First-principles data

Ag₂IrI₆ (R3̄, No. 148) by HISS → calculated band gap 0.0 eV
Ga₂InPAs₂ (P3m1, No. 156), (0001)-plane biaxial strain: +3%, cell clamped out of plane by vdW-DF2 → calculated band gap 0.0 eV
C₈H₆N₂O₂S₄ (P1̄, No. 2), at p = 0.5 GPa by HISS → calculated band gap 2.2 eV
CuInSn (P4mm, No. 99), at p = 2 GPa by GGA-PBEsol → calculated band gap 0.0 eV